Simulation summary

PBE run on MoS2, free-standing 2D crystal, +0.8% in-plane biaxial strain finished: lowest optical phonon frequency at Γ (imaginary shown as negative) = 275.3 cm^-1
PBE run on Li2PbSn in P4/mmm, +1.5% [110] uniaxial strain finished: lowest optical phonon frequency at Γ (imaginary shown as negative) = 15.63 cm^-1
Tersoff (force field) run on GeSi2 in I-4m2 finished: lowest optical phonon frequency at Γ (imaginary shown as negative) = 149.9 cm^-1
Stillinger-Weber (force field) run on MoSTe, free-standing 2D crystal, +1.5% in-plane biaxial strain finished: lowest optical phonon frequency at Γ (imaginary shown as negative) = 157.1 cm^-1
MACE-MPA-0+D3(BJ) (machine-learned potential) run on KYInTaO6 in P4mm finished: lowest optical phonon frequency at Γ (imaginary shown as negative) = -93.08 cm^-1
PBEsol run on HfSnO4 in P-4m2 (remark: doubtful) finished: lowest optical phonon frequency at Γ (imaginary shown as negative) = 37.42 cm^-1
vdW-DF-C09 run on NbS2 in P-3m1 finished: lowest optical phonon frequency at Γ (imaginary shown as negative) = 228.3 cm^-1
PBE run on ZrGeO4 in Pmmm finished: lowest optical phonon frequency at Γ (imaginary shown as negative) = 39.09 cm^-1
CHGNet 0.3.0 (machine-learned potential) run on zinc-blende ZnS, (001) in-plane biaxial strain of +1% finished: lowest optical phonon frequency at Γ (imaginary shown as negative) = 225.8 cm^-1
PBE run on 2H-AlN, at 10 GPa finished: lowest optical phonon frequency at Γ (imaginary shown as negative) = 236.8 cm^-1, one-third of the trace of the high-frequency dielectric tensor = 4.453, static refractive index n(0) averaged over directions = 2.110, birefringence n∥ − n⊥ relative to the optic axis = 0.052 [measured: AlN (P63mc) at ambient pressure: electronic permittivity = 4.6, refractive index = 2.15 (at 413.3 nm)]
PBEsol run on Pb2SeTe in R-3m, +2% biaxial strain in the (0001) plane, other dimensions held finished: lowest optical phonon frequency at Γ (imaginary shown as negative) = 18.30 cm^-1
PBE run on AuIn in P4/mmm, +3% uniaxial strain along [001], other dimensions held finished: lowest optical phonon frequency at Γ (imaginary shown as negative) = 45.26 cm^-1